Calculated properties

NiAl2 (space group C2/m), (100) surface, 6.4 Å film; EAM (force field); surface energy: 1.29 J/m2
(11-20)-oriented Au<sub>2</sub>CuSn<sub>3</sub> surface (space group P6<sub>3</sub>22), 11.1 Å film; vdW-DF3-opt2 (remark: doubtful: it includes the strain energy of another functional's geometry); surface energy: 0.82 J/m2